| compound | symmetry | case | theory | remark | result |
|---|---|---|---|---|---|
| ordered Hf₀.₅Zr₀.₅O₂ | P1̄, triclinic | Li-on-Zr substitution, chemically ordered alloy | DD-RSH-CAM | - | r_min(Li–O), charge state q = +1 1.90 angstrom; distance of the Li atom from the lattice site, charge +1 0.78 angstrom; r_min(Li–O), charge state q = 0 1.90 angstrom; distance of the Li atom from the lattice site, charge 0 0.62 angstrom; r_min(Li–O), charge state q = -1 1.93 angstrom; distance of the Li atom from the lattice site, charge -1 0.36 angstrom |
| ZrSiO4 | I41/amd | Li on Si's site | r2SCAN | this charge state isn't settled | r_min(Li–O), charge state q = 0 1.75 angstrom; distance of the Li atom from the lattice site, charge 0 1.66 angstrom; r_min(Li–O), charge state q = -2 1.78 angstrom; distance of the Li atom from the lattice site, charge -2 0.04 angstrom; r_min(Li–O), charge state q = -3 1.78 angstrom; distance of the Li atom from the lattice site, charge -3 0.02 angstrom |